Calculated properties

A Cl_O center (site 3 of 4) in MgZnO2 [Cmmm] (1/12 substitution) was studied in HSE06, where its substitution energy equals 5.53 eV.

Within r2SCAN, a Ge_Sn center (site 1 of 3) in La2Pd3ZnSn4 [C222] (1/12 substitution) is found to have a substitution energy of 0.16 eV.